Computed values

Q: What does DFT-PBEsol give for ThBi in Imma?
A: The density of states N(E) averaged over approximately EF ± 0.4 eV is 0.993 states/eV per atom.

Task: estimate the vdW-DF-cx result for Pt3AuSb8 in R-3.
Answer: density of states N(E) averaged over approximately EF ± 0.4 eV 0.317 states/eV per atom